- ScTiO3 (Cc, No. 9), (111) slab: DFT-r2SCAN surface energy γ 1.4 J/m2
- Cs2TiSnW2O8(AsO4)2 (P1), (2-12) surface: DFT-r2SCAN surface energy γ 0.4 J/m2
- GaAl4 (R-3m), (0001) surface: DFT-r2SCAN surface energy γ 0.7 J/m2
- Sc3Ru4Sn (Im-3m, No. 229), (321) slab: DFT-r2SCAN surface energy γ 2.1 J/m2
- Cs4Tl2Ti2O7 (P21/c, No. 14), (101) slab: DFT-r2SCAN surface energy γ 0.2 J/m2
- BePtO3 (R-3c, No. 167), (0001) slab: DFT-r2SCAN (remark: may be polar) surface energy γ 1.9 J/m2
- Cs2PbGe (R3, No. 146), (10-11) slab: DFT-r2SCAN (remark: perhaps lowered by a distortion) surface energy γ 0.2 J/m2
- Ti5HgB8 (P-6m2, No. 187), (0001) slab: DFT-r2SCAN surface energy γ 1.8 J/m2
- biphenyl (C12H10), (20-1) slab: r2SCAN+rVV10 surface energy γ 0.1 J/m2
- Y5N3S2 (R-3m, No. 166), (10-17) slab: DFT-r2SCAN surface energy γ 1.1 J/m2
- SrLu2O4 (strontium lutetium oxide) (Cmcm, No. 63), (001) slab: DFT-r2SCAN surface energy γ 1.2 J/m2
- KMg2BiSe (Cmcm), (010) surface: r2SCAN+rVV10 (remark: may be polar) surface energy γ 0.7 J/m2
- KTh2Si6N11 (P4bm, No. 100), (001) slab: DFT-r2SCAN (remark: may be polar) surface energy γ 1.9 J/m2
- Na4Tl4Al6Si6O24BrF (P23, No. 195), (110) slab: DFT-r2SCAN (remark: perhaps lowered by a distortion) surface energy γ 1.1 J/m2
- Zn9Ga4Te11 (Cm, No. 8), (010) slab: DFT-r2SCAN surface energy γ 0.3 J/m2
- ScCuAu (Cmcm, No. 63), (010) slab: r2SCAN+rVV10 surface energy γ 1.7 J/m2